DFT results

r²SCAN+rVV10 run on bare NiSi(010), in the setting Pnma, whose b is the shortest axis, surface Ni atom (bonded to 4 Si, and to S of the adsorbate; 0.2 Å above the adsorbate-free surface's top heavy atom) beside intact adsorbed SO2, coverage 0.89 per nm² (remark: the thin slab distorts; the surface is metastable, as it has a lower form) finished: minimum bond distance r_min(Ni–Si) = 2.22 Å, largest bond length d(Ni–Si) = 2.42 Å, distance from surface Ni to the bonded S atom of the adsorbate = 2.30 Å